SiH2Br2 adspecies on the Si termination of Mo5Si3(110) by detailed balance with unit sticking on r2SCAN+rVV10//rev-vdW-DF2 (remark: the same calculation in rev-vdW-DF2 missed its lab check on binding energies) → log10 of the desorption rate constant in s⁻¹ (200 °C) 0.1, log10 of the desorption rate constant in s⁻¹ (300 °C) 3.0, log10 of the desorption rate constant in s⁻¹ (400 °C) 5.0
gold solute at the Σ5 (210)[001] coincidence-site-lattice symmetric tilt boundary in bcc molybdenum, most stable site, one solute atom per 0.89 nm² by DFT (r2SCAN) → shortest Au-Mo distance from the solute 2.88 Å, Bader charge of the Au solute -1.03 e, Voronoi volume of the Au solute 18.8 Å³
uncovered (100) face of Si0.5Ge0.5, reconstructed into asymmetric dimers with primitive (2×2) periodicity, surface Si atom (bonded to 2 Si and Ge, and to Cl and Ti of the adsorbate; 0.7 Å below the adsorbate-free surface's top heavy atom) beside reacted TiCl4 (split into Cl3Ti (on Ge and Si) and Cl (on Si)), coverage 0.82 per nm² by r2SCAN+rVV10 (remark: one random arrangement of the alloy; other products may be lower) → shortest bond length Si-Si 2.33 Å, longest bond length Si-Si 2.36 Å, bond length Si-Ge 2.49 Å, bond length Si-Cl (to the adsorbate) 2.21 Å, bond length Si-Ti (to the adsorbate) 3.07 Å
aqueous oxidation of the Ge-Ge bond of GeH3-GeH3 (a cluster model of germanium) by peracetic acid with HF, 3 further explicit waters, etchant at 1 mol/L, its parts already together, one-step oxidation by PBE0-D3(BJ)/SMD//B3LYP-D4 (remark: this method missed its lab check; B3LYP-D4 and ωB97M-V disagree, so the saddle may be misplaced; ωB97M-V's barriers for Ge and SiGe are far above those from measured etch rates) → Gibbs energy barrier at 25 °C (largest rise from the reactants or any minimum reached first) 134.7 kJ/mol, log10 of the Eyring rate per bond in s⁻¹ (25 °C, 1 mol/L of preassociated etchant) -10.8
low-cristobalite SiO2(101) carrying 4.9 single silanol (≡Si–OH) sites per nm², etch step (*NH)SiF3 + HCl(g) → *NH2 + SiClF3(g) (HCl breaking the last Si-N back bond), 1.63 nm² cell by HSE06-D3(BJ)//r2SCAN+rVV10 (remark: the reference surface relaxed to a lower form) → calculated gap of the thin slab with its surface states (before the step) 7.25 eV, highest occupied level of the slab (before the step, relative to vacuum) -8.71 eV, lowest unoccupied level of the slab (before the step, relative to vacuum) -1.47 eV, calculated gap of the thin slab with its surface states (after the step, with any gaseous product gone) 6.97 eV, highest occupied level of the slab (after the step, with any gaseous product gone, relative to vacuum) -8.25 eV, lowest unoccupied level of the slab (after the step, with any gaseous product gone, relative to vacuum) -1.28 eV
reaction Rh(EtCp)(chd)* → Rh(EtCp)* + chd* on Rh(111) precovered with 5.7 NH per nm², 1.57 nm² cell, chd: 1,3-cyclohexadiene by harmonic transition-state theory on optB88-vdW//rev-vdW-DF2 (remark: the same calculation in rev-vdW-DF2 missed its lab check on clean surfaces' barriers; the path may rise further; a lower path may have been missed; only an estimate, as no saddle converged; may be too fast, as any rise to the separated fragments isn't counted) → log10 of the forward rate constant in s⁻¹ (200 °C) -3.4, log10 of the forward rate constant in s⁻¹ (300 °C) -0.5, log10 of the forward rate constant in s⁻¹ (400 °C) 1.5, log10 of the reaction probability per collision from the gas (300 °C, if the layer doesn't block it) -8.2
copper dialuminide in I4/mcm, C16 structure, in shear on (110) along [001], other stresses relaxed by RPBE (remark: the same calculation in r2SCAN missed its lab check; in r2SCAN an instability sets in before the peak) → ideal shear strength (first peak of the true stress) 7.29 GPa
unsupported (111) thin film of fluorite-structured CeO2 (Fm-3m) with 6 cation layers, 1×2 cell, bare, doped with 2 La for Ce and 1 O vacancy per 102 Å² cell, dopants in the second cation layer by r2SCAN on r2SCAN+rVV10 geometries (remark: the same calculation in r2SCAN+rVV10 missed its lab check) → segregation energy from the film's middle (negative if favorable) -0.179 eV per La
(001)-oriented silicon (2×1 surface, bare apart from the active site), band of the bend of SiH bonded to Ge and two Si (2 modes per cell) at the reacting site after the step SiH2* → SiH* + H* (bridging neighbouring atoms of two dimers in one row (Ge and Ge)), 2.4 nm² cell by rev-vdW-DF2 (remark: not checked against measurements; the product may have lower forms) → infrared intensity (per cell, field normal to the surface) 0.0 km/mol
4H-silicon carbide, (Mg_Si–N_C) defect complex, in its lowest form at each charge by hybrid DFT (HSE06) (remark: not checked against measurements) → relaxation volume (charge +1, Fermi level at the valence band top) 4.3 Å³, relaxation volume (charge +1, Fermi level at the conduction band bottom) 4.7 Å³, slope of the formation energy with tensile biaxial strain in the (001) plane (charge +1, Fermi level at the valence band top) -190 meV/%, slope of the formation energy with tensile strain under uniaxial stress along [100] (charge +1, Fermi level at the valence band top, minimum over orientations) -100 meV/%, slope of the formation energy with tensile strain under uniaxial stress along [100] (charge +1, Fermi level at the valence band top, maximum over orientations) -26 meV/%
surface reaction WCl5(ads) + Si(CH3)3(ads) → WCl4(ads) + SiCl(CH3)3(ads) on W(110) by harmonic transition-state theory on optB88-vdW//rev-vdW-DF2 (remark: the same calculation in rev-vdW-DF2 missed its lab check on barriers; only an estimate, as no saddle converged) → log10 of the forward rate constant in s⁻¹ (200 °C, per site at unit coverages) -8.4, log10 of the forward rate constant in s⁻¹ (300 °C, per site at unit coverages) -4.1, log10 of the forward rate constant in s⁻¹ (400 °C, per site at unit coverages) -1.0, log10 of the backward rate constant in s⁻¹ (300 °C, per site at unit coverages) -1.5
hydroxylated hexagonal La2O3(0001), with 10.0 OH per nm², band of the umbrella of CH3 bonded to Si (3 modes per cell) at the reacting site after the step O-H* + SiMe3(NMe2) → O-SiMe3* + HNMe2, 1.2 nm² cell by DFT (PBEsol) (remark: such values missed their lab check in r2SCAN+rVV10; one of several forms of this termination; the product may have lower forms) → harmonic wavenumber (intensity-weighted mean) 1203 cm-1
clean (111) surface of palladium, surface Pd atom (bonded to 9 Pd, and to C of the adsorbate; 0.1 Å above the adsorbate-free surface's top heavy atom; one of 2 alike) beside intact adsorbed aniline, coverage 0.95 per nm² by r2SCAN ΔSCF on r2SCAN+rVV10 geometries (remark: its lab check passed, but had no case like this) → core-level Pd 3d5/2 binding energy (from the Fermi level, calibrated to one measured line) 335.48 eV, core-level Pd 3d5/2 binding-energy shift (relative to the substrate's own line) 0.40 eV, initial-state part of the Pd 3d5/2 shift (relative to the substrate's own line) -0.02 eV, final-state (screening) part of the Pd 3d5/2 shift (relative to the substrate's own line) 0.42 eV
diffusion of the pair of substitutional Ta and a vacancy on Ti sites in bulk C54 TiSi2 by RPBE (remark: not checked against measurements) → migration barrier 4.71 eV
V_Si near the Al2O3/Si(001) interface, 4.6 Å into the Si from interface 1, the upper (001) face of Si against Al2O3, at a site bonded to 4 Si by DFT (r2SCAN) (remark: one site in one model; a metastable level in HSE06; the defect moves or rebonds away from this site; a nearby site is lower; a lower state of another sort isn't counted; includes a wider rearrangement of the stack; not converged with the cell's size; the same calculation in HSE06 missed its lab check) → transition level above valence band of Si (-1/-2) 0.39 eV
Hf replacing Ga near the interface of an amorphous HfO2 layer on amorphous InGa3Zn2O8, 1.4 Å into the amorphous InGa3Zn2O8 from interface 1, at a site bonded to 5 O by HISS (remark: one site in one model; shallow levels aren't counted; includes a wider rearrangement of the stack) → stable charge across the gap of amorphous InGa3Zn2O8 1 e